Calculated properties

Calculations on an O atom (bonded to 3 In and 1 Zn; 2.27 Å from the defect) at interstitial H (charge +1; as a hydroxyl; nearest metals Zn at 2.4 Å, In at 2.6 Å, Zn at 2.8 Å, In at 2.9 Å and In at 2.9 Å) in non-crystalline In-Zn oxide of metal composition In:Zn = 2:1 with r2SCAN (remark: not checked against measurements; a learned potential made the glass; without the cell's charged background, about 0.2 eV higher per unit of positive charge; with the core hole its sign may differ) yield an initial-state O 1s binding-energy shift (relative to its element's mean in the defect-free film) of -0.07 eV and an initial-state O 1s binding-energy shift (relative to the same atom without the defect) of 0.16 eV. Calculations on an O atom (bonded to 2 Ga and 1 Zn; 2.81 Å from the defect) at interstitial H (charge -1; as a hydroxyl; nearest metals Zn at 2.3 Å, Zn at 2.4 Å, In at 2.6 Å, Ga at 2.6 Å and Ga at 2.7 Å) in amorphous mixed oxide of indium, gallium and zinc in the atomic proportions 2:3:1 with r2SCAN (remark: not checked against measurements; a learned potential made the glass; metals trap two of the electrons, and in HSE06 such forms are almost never as stable as charge +1; includes a lasting rearrangement of the glass; without the cell's charged background, about 0.2 eV higher per unit of positive charge; with the core hole its sign may differ) yield an initial-state O 1s binding-energy shift (relative to its element's mean in the defect-free film) of -0.06 eV and an initial-state O 1s binding-energy shift (relative to the same atom without the defect) of 0.50 eV. Calculations on an O atom (bonded to 1 In and 3 Zn; 2.76 Å from the defect) at interstitial H (charge -1; as H on metal; nearest metals Zn at 1.7 Å, Zn at 1.7 Å, Zn at 2.6 Å, Zn at 2.7 Å and Zn at 2.9 Å) in non-crystalline In-Zn oxide of metal composition In:Zn = 1:2 with r2SCAN (remark: not checked against measurements; a learned potential made the glass; usually not the lowest form at this charge; includes a lasting rearrangement of the glass; without the cell's charged background, about 0.2 eV higher per unit of positive charge; with the core hole its sign may differ) yield an initial-state O 1s binding-energy shift (relative to its element's mean in the defect-free film) of -0.08 eV and an initial-state O 1s binding-energy shift (relative to the same atom without the defect) of -0.10 eV. Calculations on an O atom (bonded to 1 In and 3 Zn; 3.24 Å from the defect) at interstitial H (charge -1; as a hydroxyl; nearest metals Zn at 2.2 Å, Zn at 2.4 Å, Zn at 2.5 Å, Zn at 2.5 Å and Zn at 2.6 Å) in amorphous In-Zn oxide (In:Zn = 1:3) with r2SCAN (remark: not checked against measurements; a learned potential made the glass; it may ionize in a larger cell; metals trap two of the electrons, and in HSE06 such forms are almost never as stable as charge +1; without the cell's charged background, about 0.2 eV higher per unit of positive charge; with the core hole its sign may differ) yield an initial-state O 1s binding-energy shift (relative to its element's mean in the defect-free film) of -0.11 eV and an initial-state O 1s binding-energy shift (relative to the same atom without the defect) of -0.23 eV. Calculations on an O atom (bonded to 1 In and 2 Ga; 3.13 Å from the defect) at interstitial H (charge +1; as a hydroxyl; nearest metals Ga at 2.5 Å, Ga at 2.6 Å, In at 2.7 Å, Ga at 3.2 Å and Ga at 3.4 Å) in non-crystalline In-Ga oxide of metal composition In:Ga = 1:5 with r2SCAN (remark: not checked against measurements; a learned potential made the glass; includes a lasting rearrangement of the glass; without the cell's charged background, about 0.2 eV higher per unit of positive charge; with the core hole its sign may differ) yield an initial-state O 1s binding-energy shift (relative to its element's mean in the defect-free film) of 0.56 eV and an initial-state O 1s binding-energy shift (relative to the same atom without the defect) of 0.43 eV. Calculations on an O atom (bonded to 1 In and 3 Zn; 2.95 Å from the defect) at an O vacancy (charge +2; the missing O was bonded to 2 In and 2 Zn; nearest metals In at 2.2 Å, Zn at 2.2 Å, In at 2.4 Å, Zn at 2.5 Å and Zn at 3.2 Å) in amorphous In-Zn oxide (In:Zn = 1:5) with r2SCAN (remark: not checked against measurements; a learned potential made the glass; the structure isn't a minimum in HSE06; without the cell's charged background, about 0.2 eV higher per unit of positive charge; with the core hole its sign may differ) yield an initial-state O 1s binding-energy shift (relative to its element's mean in the defect-free film) of 0.62 eV and an initial-state O 1s binding-energy shift (relative to the same atom without the defect) of 0.33 eV. With r2SCAN, we obtain for an O atom (bonded to 2 Ga and 1 Zn; 2.78 Å from the defect) at an O vacancy holding one H (charge -1; as H on metal; the missing O was bonded to 2 Ga and 1 Zn; nearest metals Ga at 1.8 Å, Ga at 1.8 Å, Zn at 2.4 Å, Zn at 3.0 Å and Zn at 3.3 Å) in non-crystalline Ga-Zn oxide of metal composition Ga:Zn = 1:1 (remark: not checked against measurements; a learned potential made the glass; metals trap two of the electrons; without the cell's charged background, about 0.2 eV higher per unit of positive charge; with the core hole its sign may differ) an initial-state O 1s binding-energy shift (relative to its element's mean in the defect-free film) of -0.15 eV and an initial-state O 1s binding-energy shift (relative to the same atom without the defect) of -0.17 eV. With r2SCAN, we obtain for an O atom (bonded to 1 In and 2 Ga; 2.85 Å from the defect) (the lower in shift of 2 such) at an O vacancy holding two H (charge +2; as one H on metal and a hydroxyl; the missing O was bonded to 3 Ga; nearest metals Ga at 2.0 Å, Ga at 2.1 Å, Ga at 2.3 Å, Ga at 2.8 Å and Ga at 3.1 Å) in non-crystalline In-Ga oxide of metal composition In:Ga = 1:2 (remark: not checked against measurements; a learned potential made the glass; without the cell's charged background, about 0.2 eV higher per unit of positive charge; with the core hole its sign may differ) an initial-state O 1s binding-energy shift (relative to its element's mean in the defect-free film) of -0.83 eV and an initial-state O 1s binding-energy shift (relative to the same atom without the defect) of 0.03 eV. Calculations on an O atom (neighbours Ga at 1.89 Å (which has 4 O), In at 2.19 Å (5 O), In at 2.20 Å (5 O), In at 2.51 Å (6 O)) in amorphous mixed oxide of indium, gallium and zinc in the atomic proportions 10:1:1 (pristine, quenched model 5) with r2SCAN (remark: not checked against measurements; a learned potential made the glass) yield an initial-state O 1s binding-energy shift (relative to its element's mean in the defect-free film) of 0.26 eV. With r2SCAN, we obtain for an O atom (neighbours Ga at 1.84 Å (which has 4 O), Ga at 1.89 Å (4 O), In at 2.18 Å (5 O); 3.05 Å from the defect) at an O vacancy holding one H (charge -1; as H on metal; the missing O was bonded to 1 In and 2 Ga; nearest metals In at 1.5 Å, Ga at 2.1 Å, Ga at 2.1 Å, In at 3.2 Å and Ga at 3.4 Å) in amorphous In-Ga oxide (In:Ga = 2:1) (remark: not checked against measurements; a learned potential made the glass; the structure isn't a minimum in HSE06; it may ionize in a larger cell; metals trap two of the electrons, and in HSE06 such forms are almost never as stable as charge +1; without the cell's charged background, about 0.2 eV higher per unit of positive charge; with the core hole its sign may differ) an initial-state O 1s binding-energy shift (relative to its element's mean in the defect-free film) of 0.32 eV and an initial-state O 1s binding-energy shift (relative to the same atom without the defect) of -0.55 eV. With r2SCAN, we obtain for an O atom (neighbours In at 2.08 Å (which has 5 O), In at 2.17 Å (5 O), In at 2.18 Å (5 O), In at 2.32 Å (6 O)) in amorphous In-Ga-Zn oxide (In:Ga:Zn = 5:1:6) (defect-free, quenched sample 6) (remark: not checked against measurements; a learned potential made the glass) an initial-state O 1s binding-energy shift (relative to its element's mean in the defect-free film) of 0.42 eV. Calculations on an O atom (bonded to 1 In, 1 Ga and 1 Zn; to 2 In and 1 Ga without the defect; 2.75 Å from the defect) at an O vacancy with two H 2.2 and 4.7 Å away (charge +2; as one H on metal and a hydroxyl; the missing O was bonded to 2 In, 1 Ga and 1 Zn; the metals nearest to the vacant site are Zn at 2.0 Å, Ga at 2.1 Å, In at 2.5 Å, In at 2.9 Å and Ga at 3.2 Å) in amorphous mixed oxide of indium, gallium and zinc in the atomic proportions 1:2:1 with r2SCAN (remark: not checked against measurements; a learned potential made the glass; without the cell's charged background, about 0.2 eV higher per unit of positive charge; with the core hole its sign may differ) yield an initial-state O 1s binding-energy shift (relative to its element's mean in the defect-free film) of 0.47 eV and an initial-state O 1s binding-energy shift (relative to the same atom without the defect) of 0.74 eV.